Within r2SCAN+rVV10, the reaction Ru(EtCp)(dmpd) → C14H19Ru* + H* (by C-H scission; Ru(EtCp)(dmpd) = (2,4-dimethylpentadienyl)(ethylcyclopentadienyl)ruthenium) at a full inhibitor layer of acetylacetone (enol) (bound by Hacac → C5H7O2* + ½ H2; 2.7 per nm²), less one molecule per cell, on clean (111) surface of copper (supercell area of 1.48 nm²) (remark: the inhibitors move aside, over an unknown barrier) is found to have a reacting C–H bond distance at the saddle point of 1.60 Å, a reacting H–Cu bond distance at the saddle point of 1.65 Å and a reacting C–Cu bond distance at the saddle point of 2.05 Å.

Within r2SCAN+rVV10, the reaction Ru(EtCp)2 → C14H17Ru* + H* (by C-H scission, on the surface's metal atoms; Ru(EtCp)2 = bis(ethylcyclopentadienyl)ruthenium) at a full inhibitor layer of diethyl disulfide (bound by Et2S2 → 2 C2H5S*; 2.8 per nm²), less one molecule per cell, on clean TiN (100) facet (supercell area of 1.78 nm²) is found to have a reacting C–H bond distance at the saddle point of 1.76 Å, a reacting H–Ti bond distance at the saddle point of 1.99 Å and a reacting C–Ti bond distance at the saddle point of 2.21 Å.

The reaction HfCp2Me2 → C12H15Hf* + H* (by C-H scission; HfCp2Me2 = bis(cyclopentadienyl)dimethylhafnium) at a full inhibitor layer of acetylacetone (enol) (bound by Hacac → C5H7O2* + ½ H2; 2.5 per nm²), less one molecule per cell, on clean (0001) surface of ruthenium (supercell area of 1.57 nm²) was studied in r2SCAN+rVV10, where its reacting C–H bond distance at the saddle point equals 1.53 Å, its reacting H–Ru bond distance at the saddle point equals 1.64 Å and its reacting C–Ru bond distance at the saddle point equals 2.09 Å.

Within r2SCAN+rVV10, the reaction Al(iBu)3 → C12H26Al* + H* (by C-H scission; Al(iBu)3 = triisobutylaluminium) at a full inhibitor layer of aniline (bound by aniline → C6H6N* + ½ H2; 2.7 per nm²) on clean (110) surface of tungsten (supercell area of 1.48 nm²) is found to have a reacting C–H bond distance at the saddle point of 1.46 Å, a reacting H–W bond distance at the saddle point of 2.15 Å and a reacting C–W bond distance at the saddle point of 2.84 Å.

The reaction Ru(EtCp)2 → C14H17Ru* + H* (by C-H scission; Ru(EtCp)2 = bis(ethylcyclopentadienyl)ruthenium) at a full inhibitor layer of aniline (bound by aniline → C6H6N* + ½ H2; 3.0 per nm²), less one molecule per cell, on clean (111) surface of rhodium (supercell area of 0.99 nm²) was studied in r2SCAN+rVV10 (remark: r2SCAN+rVV10's magnetism here may be an artefact), where its reacting C–H bond distance at the saddle point equals 1.58 Å, its reacting H–Rh bond distance at the saddle point equals 1.60 Å and its reacting C–Rh bond distance at the saddle point equals 2.06 Å.

Within r2SCAN+rVV10, the reaction Hf(NMe2)4 → C8H23HfN4* + H* (by C-H scission; Hf(NMe2)4 = tetrakis(dimethylamido)hafnium) at a full inhibitor layer of butanethiol (bound by BuSH → C4H9S* + H*; 2.5 per nm²) on clean TiC (100) facet (supercell area of 1.21 nm²) (remark: an unconfirmed saddle) is found to have a TS C···H distance, shorter reacting contact of 1.33 Å, a longer reacting C-H distance at the transition state of 1.62 Å and an interatomic distance of the reacting C–C pair in the TS geometry of 2.94 Å.